Computed values

We ran r2SCAN on HSE06 geometries on a silicon-for-boron substitution next to a carbon-for-nitrogen substitution in zinc blende boron nitride (charge +1, spin 1/2, about C3v symmetry, nucleus: N with 4 B at 1.56 Å, 4.95 Å from the atom with the most spin, mean of 3 alike) (remark: probably depends on the cell's size) and found that its ¹⁴N nuclear quadrupole coupling constant is 0.09 MHz and its N↑ − N↓ in the atom's Voronoi cell is 0.015 electrons. We ran r2SCAN on HSE06 geometries on a zirconium-for-aluminum substitution next to a sulfur-for-nitrogen substitution in wurtzite aluminum nitride (charge 0, spin 1, about C3v symmetry, nucleus: N with 4 Al at 1.92 to 1.96 Å and 1 Zr at 2.46 Å, 2.46 Å from the atom with the most spin) and found that its ¹⁴N nuclear quadrupole coupling constant is 0.38 MHz and its N↑ − N↓ in the atom's Voronoi cell is 0.070 electrons. When a technetium-for-silicon substitution in β-silicon nitride [P63/m, No. 176] (charge +2, spin 1/2, about Cs symmetry, nucleus: N with 2 Si at 1.78 to 1.79 Å and 1 Tc at 1.83 Å, 1.83 Å from the atom with the most spin) is calculated with r2SCAN on HSE06 geometries, the ¹⁴N nuclear quadrupole coupling constant is 0.86 MHz and the N↑ − N↓ in the atom's Voronoi cell is 0.012 electrons. We ran r2SCAN on HSE06 geometries on Fe on Ga's site next to interstitial N in wurtzite GaN [P63mc] (charge 0, spin 2, about Cs symmetry, nucleus: N with 3 Ga at 1.92 to 1.95 Å and 1 Fe at 1.99 Å, 1.99 Å from the atom with the most spin, mean of 2 alike) and found that its ¹⁴N nuclear quadrupole coupling constant is -0.60 MHz and its N↑ − N↓ in the atom's Voronoi cell is 0.131 electrons. When a nitrogen-for-oxygen substitution next to a nitrogen-for-oxygen substitution in HZO [Pc, No. 7] (polar orthorhombic phase, Hf and Zr in alternate (001) planes, charge +3, spin 1/2, on the O site with 2 Hf and 1 Zr at a mean 2.11 Å and the O site with 2 Hf and 2 Zr at a mean 2.19 Å, about C1 symmetry, nucleus: N with 1 N at 1.17 Å, 2 Hf at 2.26 to 2.70 Å and 1 Zr at 2.42 Å, part of the defect and with the most spin) is calculated with r2SCAN on HSE06 geometries, the ¹⁴N nuclear quadrupole coupling constant is 3.46 MHz and the N↑ − N↓ in the atom's Voronoi cell is 0.449 electrons.